DFT results

Task: estimate the PET-MAD-S 1.6 (machine-learned potential) result for SrZn2As2 (space group I4/mmm).
Answer: formation enthalpy -0.8 eV/atom

Task: estimate the LAK result for Ir1 Rh2 W1 (space group Cmcm, no. 63) (remark: doubtful: it includes the strain energy of another functional's geometry).
Answer: WIr$_3$–WRh$_3$ mixing energy (P63/mmc endmembers as reference) -14.68 meV per atom

Q: What does HISS give for chalcopyrite CuAlS$_2$ (space group I$\bar{4}$2d, no. 122)?
A: The calculated smallest valence-to-conduction band gap at the same k-point is 3.628 eV.
As measured, CuAlS2 (I-42d) has a band gap of 3.49 eV (chalcopyrite).

Task: estimate the PET-OMAD-S (machine-learned potential) result for HgTe (space group P3221) (-2% biaxial strain in the (11-20) plane).
Answer: elastic strain energy 4.323 meV per atom and mean biaxial stress (tension positive) -1.148 GPa